{"compound": "4H-SiC:Pb (P63mc, 1.56% of C sites, [Pb] = 7.6×10²⁰ cm⁻³)", "system": "neutral impurity under periodic boundary conditions, hexagonal-layer site surrounded by 4 Si, site-symmetry group 3m, cell held at the undoped r2SCAN lattice, without spin-orbit coupling", "method": "r²SCAN", "remark": "not checked against measurements; another form is close in energy, and other methods may prefer it", "energy shift of the top of the valence band on doping, with the cores of the host atoms lined up [eV]": -0.136, "valence-band-edge spectral weight after doping [%]": 82, "lead character of the valence band edge [%]": 1.2, "EC(doped) − EC(undoped) with the host cores aligned [eV]": -0.029, "conduction-band-edge spectral weight after doping [%]": 90, "atom-projected weight of Pb at the conduction band edge EC [%]": 2.3}
{"compound": "ordered Hf0.5Zr0.5O2", "space_group": "Pc", "system": "pair made of aluminum incorporated on the zirconium sublattice and yttrium incorporated on the hafnium sublattice, polar orthorhombic phase, Hf and Zr in alternate (001) planes, charge -1, spin 1/2, about C1 symmetry, nucleus: Hf with 7 O at 2.01 to 2.29 Å, 3.22 Å from the atom with the most spin", "method": "PBEsol on HSE06 geometries", "remark": "this charge is never the stable one; the isotropic part lacks core polarization", "isotropic hyperfine coupling constant of ¹⁷⁷Hf [MHz]": -2.40, "dipolar ¹⁷⁷Hf hyperfine coupling constant T (A∥ = a_iso + 2T) [MHz]": 0.16}
{"compound": "transition state of the gas-phase reaction Mo((CH3)3CN)2(N(CH3)2)2 + SiH3OH → Mo((CH3)3CN)2(N(CH3)2)(OSiH3) + HN(CH3)2", "system": "singlet path; second reactant: a molecular model of a lone silanol, in its smallest model; surface modeled: silica", "method": "ωB97X-D3(BJ)", "magnitude of the imaginary wavenumber [cm^-1]": 713, "Hirshfeld charge of the first reactant fragment [e]": 0.23}
{"compound": "the gas-phase protolysis Ru(Me-amd)2(CO)2 + (CH3)3CNH2 → Ru((CH3)3CNH)(Me-amd)(CO)2 + HMe-amd", "system": "HMe-amd: N,N'-dimethylacetamidine, Me-amd: N,N'-dimethylacetamidinate", "method": "transition-state theory with Eckart tunneling on PW6B95-D3(BJ)//ωB97X-D3(BJ) (ωB97X-V for some structures)", "remark": "the same calculation in ωB97M-V missed its lab check on rates; in ωB97M-V at 300 °C it's limited by the products' separation, so only an upper bound; overstated, as the saddle lies below the reactants; a second search found a slower path, over a saddle", "base-10 logarithm of the limiting high-pressure rate constant k∞ in cm³ molecule⁻¹ s⁻¹ at 100 °C": -23.6, "base-10 logarithm of the limiting high-pressure rate constant k∞ in cm³ molecule⁻¹ s⁻¹ at 200 °C": -20.3, "base-10 logarithm of the limiting high-pressure rate constant k∞ in cm³ molecule⁻¹ s⁻¹ at 300 °C": -18.2, "base-10 logarithm of the limiting high-pressure rate constant k∞ in cm³ molecule⁻¹ s⁻¹ at 400 °C": -16.7}
{"compound": "Al4Sb3As", "space_group": "P-43m", "system": "Pb on Al's site, an ordered alloy", "method": "HSE", "remark": "spin-orbit coupling matters here, and is left out; this method missed its lab check", "(+1/0) level relative to the valence band maximum [eV]": 1.01, "(+1/0) level's depth below the conduction band minimum [eV]": 0.42, "(0/-1) level relative to the valence band maximum [eV]": 1.30, "(0/-1) level's depth below the conduction band minimum [eV]": 0.13}
{"compound": "amorphous Ga2O3", "system": "Ga atom (bonded to 4 O; 3.06 Å from the defect) at an O vacancy (charge +2; the missing O was bonded to 3 Ga; nearest metals Ga at 1.8 Å, Ga at 2.5 Å, Ga at 2.5 Å, Ga at 2.5 Å and Ga at 3.1 Å)", "method": "HSE06 on r2SCAN geometries", "remark": "such values missed their lab check; a learned potential made the glass; includes a lasting rearrangement of the glass", "⁷¹Ga quadrupole coupling C_Q (eQV_zz/h) [MHz]": 25.3}
{"compound": "gas-phase formation of Pt(CH2CHCH2)Cl and Si(CH2CHCH2)(CH3)3 from Pt(CH2CHCH2)2 and SiCl(CH3)3 via ligand exchange", "method": "ωB97X-D3(BJ)", "entropy change at 298 K and 1 bar from the separated reactants to the singlet activated complex of step 2 of 2 [J/(mol K)]": -178.8, "ΔZPVE (TS minus isolated reactants, singlet PES, step 2 of 2) [kJ mol⁻¹]": 5.6}
{"compound": "Al(Me-amd)(CH3CH(CH2)CH3)2 on the mixed Al/Ni termination of NiAl(110)", "system": "Me-amd: N,N'-dimethylacetamidinate", "method": "r2SCAN+rVV10//rev-vdW-DF2", "remark": "the same calculation in rev-vdW-DF2 missed its lab check on binding energies", "ΔG_ads (harmonic approximation, 200 °C, 10 Pa) [eV]": 0.00, "ΔG_ads (harmonic approximation, 300 °C, 10 Pa) [eV]": 0.34}